First-principles data

the reaction chain-C6* → CCCC* + C2* on Si-terminated C54-TiSi2(111), chain-C6: a chain of bare carbon atoms / harmonic transition-state theory on optB88-vdW//rev-vdW-DF2 (remark: the same calculation in rev-vdW-DF2 missed its lab check on barriers; the surface itself rearranges) / log10 of the rate constant of the forward reaction in s⁻¹ at 200 °C: 4.6 / log10 of the rate constant of the forward reaction in s⁻¹ at 300 °C: 6.1 / log10 of the rate constant of the forward reaction in s⁻¹ at 400 °C: 7.3 / log10 of the reverse rate constant in s⁻¹ at 300 °C, per site at unit coverages: 10.5
OH-terminated amorphous SiO2 (4.1 OH nm⁻²), surface O atom (bonded to 2 Si, and to Al of the adsorbate; 1.0 Å below the adsorbate-free surface's top heavy atom) beside intact adsorbed AlMe2(OiPr), coverage = 0.69/nm2 / r2SCAN+rVV10 (remark: one small patch, and a learned potential made the glass; the surface is metastable, as it has a lower form; at best metastable, as a reacted form is lower) / d_min(O–Si): 1.64 Å / maximum O–Si bond length: 1.97 Å / d(O–Al_ads): 1.82 Å
fifth transition state in the aqueous oxidation of the Si-Sn bond of SiF3-SnH3 (a cluster model of SiGeSn) by HO2⁻, 3 further explicit waters, etchant at 1 mol/L, multistep oxidation; at this point: H transfer / ωB97M-V/SMD//B3LYP-D4 / q_IAO(central Si): 2.02 e / IAO charge on the leaving Sn: -0.18 e
TiO2 crystallized in the anatase phase, (101)-oriented film under -2% biaxial strain, space group C2/m / DD-PBE0 on r2SCAN+rVV10 geometries (remark: not checked against measurements) / theoretical band-gap energy: 3.52 eV
Ir in Fm-3m, free-standing (100) slab, 0.77 nm thick,, slab of 4 atomic layers, ordered H adlayer (6.7 atoms/nm²) on the top surface, 300 K, transport along [001] / RPBE on rescaled r2SCAN geometries (remark: not checked against measurements) / Sharvin conductance per unit width: 17.4 G₀/nm / ballistic conductance per unit cross-sectional area: 1.74 ×10¹⁵ S/m² / (G_bal/A)/(G_bal/A)_bulk: 0.864 / σ/σ_bulk (same constant τ): 0.532 / ballistic conductance relative to the clean film along the same crystal direction: 0.790
an interstitial O2 molecule in amorphous In-Ga-Zn oxide (In:Ga:Zn = 2:1:3), at a site beside a void where it rests at charge 0 as a triplet O2 molecule, with O bonded to Zn at 2.39 Å, and O bonded to Zn at 2.20 Å, Zn at 2.35 Å / DD-PBE0 (remark: a learned potential made the glass; not checked against measurements, and a related check on crystals missed; one site in one model) / (0/2−) transition level below the conduction band: 1.05 eV / (0/−) acceptor level below the conduction band: 1.02 eV / (−/2−) double acceptor level below the conduction band: 1.07 eV
wurtzite AlN doped with 8.33% Sc on the cation sites, (0001) film, -1% biaxial strain, Al44Sc4N48 SQS cell, homogeneous polarization switching via the h-BN-like structure / PBEsol (remark: not checked against measurements) / switching barrier E_b: 418.0 meV per formula unit / energy of the switched state referenced to the as-built state, dopants staying on the same sites: 0.0 meV per formula unit
a-Si3N4 with 4.3 NH2/nm² and 4.3 NH/nm², reaction N-H* + MoCl5 → N-MoCl4* + HCl at a full inhibitor layer of hexafluoroacetylacetone (enol) (bound by Hhfac + NH2* → C5HO2F6* + NH3; 1.7 per nm²), cell footprint 1.16 nm² / rev-vdW-DF2//r2SCAN+rVV10 (remark: not checked against measurements; its edge-sharing tetrahedra may be unusually reactive; one patch of a glass that a learned potential made; the slab has a lower form) / transition-state energy referenced to the reactants at infinite separation: 0.92 eV / E_a from the adsorbed state: 1.42 eV / shift of the transition-state energy by the inhibitor, inhibited less uninhibited surface, each at its best site: 1.76 eV / ΔE, separated reactants → adsorbed products: 0.56 eV / reaction energy between isolated reactants and isolated products: 0.31 eV
reaction Ti(N(CH3)2)2Cl2(g) + 11/3 Al(CH3)3(g) + 9/2 H2(g) → Al3Ti(s) + 2/3 AlCl3(g) + 2 CH3NCH2(g) + 11 CH4(g) / ωB97M-V with measured sublimation enthalpies and rev-vdW-DF2's formation energy of the solid (remark: this method missed its lab check) / ΔH(298 K) of reaction: -4.74 eV
Pca2_1 HfO2 (001) slab in vacuum (6 cation layers), polarization axis c, +3% applied biaxial strain, adsorbate-free, faces identified by their as-cleaved polarity / r2SCAN+rVV10 (remark: not checked against measurements; the film left that phase as it relaxed, and what it became depends on the search) / average metal–oxygen bond distance for O bonded to 2 cations at the negatively poled surface: 1.97 Å / average Bader charge of O bonded to 2 cations at the negative polar face: -1.21 e / average metal–oxygen bond distance for O bonded to 4 cations at the negatively poled surface: 2.24 Å / average Bader charge of O bonded to 4 cations at the negative polar face: -1.38 e
ZnInGaO4 in R3m, ordered model, (3 Ga + 1 Zn)-coordinated O site / r²SCAN / on-site spring constant k_min of oxygen in the most compliant direction: 6.8 eV/Å² / intermediate principal on-site spring constant k_mid of oxygen: 19.0 eV/Å² / on-site force constant of O along the stiffest direction: 19.0 eV/Å²
Fd-3m Ge with [As_Ge] = 1.4×10²¹ cm⁻³ (3.12% of lattice sites), neutral dopants arranged periodically, cell fixed to the undoped r2SCAN cell / r²SCAN (remark: not checked against measurements; rough, as the carriers share unlike valleys) / theoretical band gap change due to dopant-induced lattice strain alone: -0.032 eV
monoclinic HfO2, space group P21/c, with Ge substituted on 18.8% of the cation sublattice, fully relaxed, single Hf26Ge6O64 SQS / r2SCAN+rVV10 (remark: the monoclinic phase is strongly distorted) / monoclinic cell angle: 97.3 degrees / V per cation: 33.66 Å3
reaction MoF5* + SiCl3* → MoF4* + SiCl3F* on Si-terminated hexagonal MoSi2(10-11) / rev-vdW-DF2 (remark: this method missed its lab check; the surface itself rearranges; further bonds break past the saddle) / activation energy relative to the separately adsorbed reactants: 1.37 eV
HfF4(100), reaction Hf* + 4 F* + 2 PMe3(g) → Hf vacancy + HfF4(PMe3)2(g) at a top Hf atom (originally bonded to 6 F), 1.52 nm² cell / rev-vdW-DF2//r2SCAN+rVV10 (remark: not checked against measurements) / ΔE_overall per atom removed: 1.19 eV
aqueous cleavage of the P-O bond of [P(O)(OH)2-OP(O)2(OH)]⁻ by water, 3 further explicit waters, in pure water, an alternative to the lowest path found, dissociative path / PBE0-D3(BJ)/SMD//B3LYP-D4 (remark: this method missed its lab check; rough, as a constrained structure stands in for a saddle) / Gibbs free energy barrier at 25 °C (largest rise from the reactants or any preceding minimum): 123.8 kJ/mol
Si vacancy on Ni/Si-terminated fluorite NiSi2(110), ideal bulk-truncated surface / r2SCAN + transition-state theory with r2SCAN vibrations (remark: this method missed its lab check on pure metals' adatoms; this ideal face wouldn't be stable in equilibrium) / base-10 logarithm of the defect diffusion coefficient (cm²/s) across [-110] at 300 °C: -11.8
amorphous organosilicate dielectric (SiCOH) averaging 0.67 methyl groups per silicon atom (simulated as Si27C18O45H54), one Ar atom / r2SCAN on r2SCAN+rVV10 geometries (remark: not checked against measurements; the glass is a bond-switching model; in some cells what the saddle joins is unconfirmed, or the top is approximate, as no saddle converged) / overall permeation barrier along the optimal minimum-energy path (MEP) through the glass, referenced to the isolated gas species (5-cell median): 0.34 eV / median diffusion barrier over 5 cells (highest point on the lowest-barrier path through the glass, relative to the lowest-energy site): 0.36 eV
aqueous conversion of [MnF2(H2O)4] (octahedral, sextet) to [MnF2(H2O)3] (trigonal bipyramidal, sextet), any H2O consumed or released counted as liquid water / ωB97M-V/SMD//B3LYP-D4 with 12 explicit outer waters and a learned potential's vibrations (remark: not checked against measurements; unsure by about 10 kJ/mol) / ΔG° at 25 °C: 16.0 kJ/mol
4H-SiC in P63mc, interstitial C, net spin 2 μB at charge 0 and 1 μB at charge -1, in a metastable form at charge 0 / r²SCAN (remark: such energies were too low in their lab check) / E_opt (vertical), electron photoionization to the conduction band from charge -1: 1.50 eV / vertical transition energy for radiative hole capture, initial charge state -1: 1.10 eV
C in Fd-3m, Mg on C's site, in its lowest form at each charge / r²SCAN / relaxation volume in charge state -2 with the Fermi level at the valence band maximum: 11.4 Å3 / relaxation volume in charge state -2 with the Fermi level at the conduction band minimum: 9.7 Å3 / biaxial strain coefficient of the formation energy ((001) plane, tensile strain positive) in charge state -2, Fermi energy at the valence-band maximum: -571 meV/% / dE^f/dε under [110] uniaxial tension, charge state -2, E_F = E_V: -282 meV/%
gas-phase ion-pair formation e⁻ + Ir(acac)3 → Ir(acac)2⁺ + acac⁻ + e⁻, acac: acetylacetonato / PBE0-D3(BJ)//ωB97X-D3(BJ) (remark: not checked against measurements; an electronic state is unsure) / E_th (thermochemical, 0 K): 7.33 eV
gas-phase reaction BMe2(tBu) → BMe2 + tBu / r2SCAN-D4//PBE0-D3(BJ) (remark: not checked against measurements) / BDE at 298 K: 346.7 kJ/mol
bare (0001) face of ruthenium, reaction MoO2Cl2 → MoO2Cl* + Cl* at a full inhibitor layer of ethanol (bound by EtOH → C2H5O* + ½ H2; 5.7 per nm²), less one molecule per cell,, cell footprint 1.57 nm² / optB88-vdW//r2SCAN+rVV10 (remark: not checked against measurements; the inhibitors move aside, over an unknown barrier) / ΔE, separated reactants → adsorbed products: -2.63 eV
fifth intermediate in the aqueous cleavage of the Si-N bond of Si(NHSiH3)2F-NHSiH3 (a cluster model of silicon nitride) by HF with H3O⁺, 3 further explicit waters, etchant at 1 mol/L, its parts already together, associative path; at this point: adduct / B3LYP-D4/C-PCM / silicon–nitrogen separation along the bond to the leaving group: 1.775 Å / Si–O bond distance (new bond): 1.773 Å / angle θ between the newly formed bond and the bond to the leaving group (LG): 91 degrees
gas-phase reaction SiH3(NSi2H6) + HF → SiH2F(NSi2H6) + H2, NSi2H6: disilylamido / CCSD(T)//PBE0-D3(BJ) (remark: not checked against measurements; the barrier from the reactants' complex may be much higher) / ΔH‡ (298 K), one step, relative to separated reactants: 116.8 kJ/mol
2H-AlN, B replacing N, q = +4, off-site relaxation to a geometry resembling B_i + neighboring vacancy / r²SCAN / d(B–N) for the 2 closest N neighboring B or its starting site: 1.49 Å / B–N stretching force constant for the 2 nearest N atoms among the neighbors of B and of its initial site: 16.0 eV/Å² / d(B–Al) for the 2 closest Al neighboring B or its starting site: 2.14 Å / B–Al stretching force constant for the 2 nearest Al atoms among the neighbors of B and of its initial site: 7.8 eV/Å² / boron–aluminum separation (3rd closest Al atom neighbouring B or its initial position): 2.16 Å / radial force constant for the 3rd shortest B–Al contact (counting Al atoms neighbouring B or its unrelaxed site): 8.4 eV/Å²
gaseous gallium trifluoride (GaF3), F atom (bonded to Ga; one of 3 alike), isolated gas-phase molecule / HSE06 ΔSCF on r2SCAN+rVV10 geometries (remark: its lab check passed, but lacked some of these elements) / F 1s core-electron binding energy (CEBE) relative to vacuum after calibration to a single measured line: 692.75 eV / F 1s core-level shift with respect to H-bound F in gaseous HF: -1.56 eV
asymmetric Σ17 GB (1 -5 5)∥(-7 -1 1) in bcc Mo, θ = 61.9°, with C on an interstitial site, rank 14 among 64 sites, lowest MLIP energy first, solute density 0.71 nm⁻² / LAK + Landauer transport (remark: the same calculation in r2SCAN missed its lab check on pure metals' clean boundaries) / change in specific resistance relative to the clean grain boundary: 0.045 fΩ m² / areal resistance: 1.07 fΩ m² / average reflection probability R for electrons incident from the (1 -5 5) grain: 54.2 % / average reflection probability R for electrons incident from the (-7 -1 1) grain: 56.8 % / G/A (Landauer): 0.5184 ×10¹⁵ S/m²
SiBr4 adsorbed on the clean Si-Co-Si-terminated CoSi2(111) surface, molecularly adsorbed at 0.91 per nm² / r2SCAN+rVV10 (remark: at best metastable, as a reacted form is lower in r2SCAN+rVV10) / adsorbate net charge from Bader analysis: -0.03 e / work function change upon adsorption: -0.15 eV
Si4O5N2 (amorphous), reaction Si-N + NH3 → Si-NH2 + H-N of one molecule with one Si-N bond, at one 1.71 Å bond picked as typical, with the attacked Si bonded to 1 O and 3 N, and the leaving N to 3 Si at angles of 113° and 119° to the bond, in the product / r2SCAN+rVV10 (remark: a learned potential made the glass; the attacked bond doesn't fully break) / partial charge of the attacked silicon from Bader analysis: 3.14 e / net Bader charge on the departing N: -2.05 e / atoms-in-molecules (AIM) net charge of the molecule's nitrogen: -1.62 e / net atomic charge of the transferred H from Bader analysis: 0.49 e
amorphous In-Ga-Zn oxide (In:Ga:Zn = 5:1:6), O atom (neighbours Zn at 1.90 Å (which has 4 O), Zn at 1.91 Å (4 O), Zn at 1.98 Å (4 O)), defect-free, quenched sample 3, 1 eV broadening, energy scale calibrated to ZnO's measured peak / LAK with a full core hole on r2SCAN geometries (remark: such values missed their lab check; a learned potential made the glass) / O K-edge absorption onset at a cross section of 0.25 Mb: 531.62 eV / O K-edge XAS intensity-weighted average energy (IWAE, 528–548 eV): 538.20 eV / position of the 1st of 2 absorption peaks at the O K edge: 535.4 eV / O K-edge XAS peak position (peak 2 of 2): 544.1 eV